[r2SCAN+rVV10 on r2SCAN geometries] Ru_i in a-SiCN:H ([H] = 21 at.%), cell average, taking the minimum-energy configuration from each cell (remark: not checked against measurements; the glass is a bond-switching model; charge or spin leaves the guest in some cells; the guest binds to a flaw of the glass in some cells; inside a band): (3+/2+) triple donor level above the valence band = -1.06 eV
[rev-vdW-DF2] Q³ α-cristobalite SiO2(101) surface (4.9 SiOH nm⁻²), band of the symmetric C-H stretch of CH3 bonded to C (one mode per cell) at the reacting site after the step O-H* + SiMe3(OEt) → O-SiMe2(OEt)* + CH4, 1.6 nm² surface cell (remark: such values missed their lab check in r2SCAN+rVV10; the product may have lower forms): vibrational frequency in the harmonic approximation = 2950 cm^-1
[PBEsol on r2SCAN geometries] pristine nickel (111) surface, recoil ejection of Ni from the surface, outward normal recoil of the highest atom, an Ni with 9 Ni-Ni surface bonds, cell area 0.62 nm², 0 K (remark: the same calculation in r2SCAN missed its lab check on differences between elements' cohesive energies): single-point removal energy of neutral Ni with no geometry optimization = 6.76 eV
[rev-vdW-DF2] bare monoclinic ZrO2(-111) substrate, ordered monolayer of the thiol C7H8S (R-SH → RS* + H*, R = benzyl, H* on a surface anion) (remark: not checked against measurements; a small difference, which magnifies errors; at one density or more, protons moved, so the layer isn't quite the equation's product): incremental reaction energy per added molecule (2.25 → 4.51 nm⁻², negative if exothermic) = -1.1 eV
[HSE06] β-silicon nitride, vanadium on the Si site, charge -1, spin 1, about Cs symmetry, nucleus: V with 4 N at 1.88 to 1.94 Å, part of the defect and with the most spin (remark: transition-metal guests' couplings missed their lab check; the orbital term is left out, and may be large): isotropic ⁵¹V hyperfine coupling constant = -95.5 MHz, ⁵¹V anisotropic hyperfine coupling constant b (A_∥ = A_iso + 2b) = -17.6 MHz
[optB88-vdW//rev-vdW-DF2] Si3H8 on Si-terminated Mo3Si(110) with a preadsorbed N(CH3)2 density of 3.7 × 10¹⁴ cm⁻², supercell area of 1.35 nm² (remark: the same calculation in rev-vdW-DF2 missed its lab check on clean surfaces; the layer rearranges into a higher form than its reference, and a lower one may exist; an adsorbate has partly split; it may split as it lands; the search may have missed a lower arrangement of the layer): E_ads − E_ads(clean surface), positive if weaker = 0.47 eV
[PW6B95-D3(BJ)//ωB97X-D3(BJ)] the gas-phase abstraction Pt(acac)2 + NH2 → Pt(CH3C(O)CHC(CH2)O)(acac) + NH3, acac: acetylacetonate (remark: the same calculation in ωB97M-V missed its lab check on transition metals' reaction enthalpies): molar reaction enthalpy Δ_rH at T = 298 K = -57.7 kJ mol⁻¹
[HSE06 on r2SCAN geometries] Si (Fd-3m), interstitial Ru at the 90° Shockley partial, Burgers vector 1/6⟨112⟩, line along ⟨110⟩, glide plane (111), core structure: glide set, with the double-period reconstruction, one defect per 15.4 Å of line (remark: the same calculation in r2SCAN missed its lab check): binding energy to the dislocation in charge state 0 (positive = attractive) = 0.55 eV, binding energy to the dislocation in charge state +1 (positive = attractive) = 0.68 eV, binding energy to the dislocation in charge state -1 (positive = attractive) = 0.85 eV
[a mean-field microkinetic model on r2SCAN+rVV10//rev-vdW-DF2 (worse than guessing on published processes)] W growth on W(110) by thermal ALD, half-cycle A: WCl5, half-cycle B: N2H4, doses: 10 Pa for 2 s then 100 Pa for 10 s, with 5 s purges (remark: this model missed its lab check; saturation is unsure, as dense layers rebuild the surface; no growth of W; that may be false, as this functional puts deposition too far uphill): net areal density of W atoms added per cycle at 400 °C = 0.00 atoms/nm²
[r2SCAN] amorphous InGaZnO_x (In/Ga/Zn molar ratio 1/1/2), O atom (bonded to 4 Zn; 3.06 Å from the defect) at an O vacancy holding one H (charge +1; as H on metal; the missing O was bonded to 2 Ga and 1 Zn; nearest metals Ga at 1.7 Å, Zn at 2.1 Å, Ga at 2.4 Å, Zn at 3.5 Å and Zn at 3.6 Å) (remark: such values missed their lab check; a learned potential made the glass): ¹⁷O QCC (C_Q) = 2.10 MHz, asymmetry parameter η of the electric field gradient tensor = 0.35
[r2SCAN+rVV10] a-HfO2 with 6.7 surface OH sites per nm², band of the O-H stretch of hydrogen-bonded OH bonded to two Hf (one mode per cell) at the reacting site after the step O-H* + SiMe3(NMe2) → O-SiMe3* + HNMe2, 1.2 nm² surface cell (remark: such values missed their lab check in r2SCAN+rVV10; one small patch, and a learned potential made the glass; the product may have lower forms): vibrational frequency in the harmonic approximation = 3449 cm^-1, harmonic frequency with H replaced by D = 2513 cm^-1
[PBEsol on r2SCAN geometries] hexagonal titanium silicon carbide (P6_3/mmc, hexagonal), Fe on the Si site (remark: not checked against measurements): heat of solution of iron (references: bulk Fe and bulk Si) = 1.86 eV